We ran optB88-vdW on a S-for-O substitution in tetragonal Ba2TiMoO6 in I4/mmm, no. 139 (1 in 18) (remark: doubtful: it includes the strain energy of another functional's geometry) and found that its substitutional energy is 4.27 eV.

We ran DFT (LDA) on a Si-for-In substitution ($\mathrm{Si_{In}}$) (next to 4 P) in trigonal In$_3$Ga$_3$P$_2$As$_4$ in P3m1, no. 156 (1 out of 9) (remark: doubtful: it includes the strain energy of another functional's geometry) and found that its substitutional energy is 0.66 eV.

We ran PET-OMAD-S (machine-learned potential) on a Sn-for-Ge substitution ($\mathrm{Sn_{Ge}}$) (site 1 of 2) in monoclinic Ba$_4$Ge$_2$O in P2$_1$/m, no. 11 (1 out of 8) and found that its substitutional energy is -0.31 eV.

When an Al-for-Nb substitution ($\mathrm{Al_{Nb}}$) in A15 Nb$_3$Ge (1 out of 24) is calculated with DFT-PBEsol, the substitutional energy is -0.15 eV.